crystal  symmetry  case  functional  remark  result
ScCl2Br  No. 12  -  SCAN  doubtful: it includes the strain energy of another functional's geometry  formation enthalpy -2.37 eV/atom
CaMn4Ge6  No. 121  (001) surface, 13.1 Å slab  r2SCAN meta-GGA  -  magnetic moment 0.97 μ_B/atom
Cu2AlBS4  No. 82  Zn atom occupying an Al lattice site, 1 in every 4 substituted  HSE06 hybrid DFT  -  calculated maximum gap around the Fermi energy 2.978 eV; calculated gap between the highest occupied and lowest unoccupied levels 0.000 eV
TiPdGe  P-6m2  (11-20) surface, 10.6 Å film  r2SCAN meta-GGA  -  calculated electronic band gap 0.00 eV
3R delafossite YCuO2  -  Sb atom occupying a Cu lattice site, 1 in every 7 substituted  r2SCAN+D3(BJ)  -  net magnetic moment of the simulation cell (spin only) 2 Bohr magnetons
MgLa2Sn9  P4/mmm  neutral Sn vacancy (site 1 of 4), 24-atom cell, from the pure elements  BEEF-vdW  doubtful: it includes the strain energy of another functional's geometry  E_f 0.21 eV
Au4Si  No. 20  (001) surface, 3.9 Å slab  r2SCAN+SOC  -  workfunction 4.83 eV
TaIrSi  No. 62  Hf atom occupying a Ta lattice site, 1 in every 8 substituted  r2SCAN+SOC  -  electronic density of states near the Fermi level (within about 0.4 eV) 0.314 states/eV per atom
Zn2SeTe  P3m1  neutral Te interstitial, 36-atom cell, from the pure elements  GGA-PBEsol  -  E_f 2.22 eV
Ga8N7P  Cm  neutral N vacancy (site 2 of 5), 32-atom cell, from the pure elements  GGA-PBEsol  -  E_f 2.65 eV
Ta2NbO6  No. 136  -  r2SCAN+D3(BJ)  -  electronic density of states near the Fermi level (within about 0.4 eV) 0.283 states/eV per atom
RhBi4  P4/nbm  (110) surface, 13.3 Å film  r2SCAN meta-GGA  doubtful  electronic density of states near the Fermi level (within about 0.2 eV) 0.461 states/eV per atom
Y4CNS2  No. 164  neutral C-on-S antisite, 32-site supercell, all Δμ = 0 relative to the elemental phases  r2SCAN meta-GGA  doubtful  E_f 4.99 eV
FePd2Ni5  No. 55  neutral Ni-on-Fe antisite, 32-atom host supercell  GGA-PBEsol  -  electronic density of states near the Fermi level (within about 0.4 eV) 1.261 states/eV per atom; spin polarization around the Fermi energy -56.61 %; net magnetic moment of the simulation cell (spin only) 25.07 Bohr magnetons; highest spin magnetic moment among all atomic sites 2.963 Bohr magnetons
Co4Ni  No. 12  -  GGA-PBEsol  -  lattice constant a 8.121 Å; lattice parameter b 2.439 Å; cell length c 6.000 Å; ρ 9.439 g/cm3; mean nearest-neighbor separation 2.436 Å; β (conventional cell) 119.3 °
MgZn2P2  P-3m1  (11-20) surface, 7.8 Å film  HSE06 hybrid DFT  -  surface energy σ 0.81 J/m²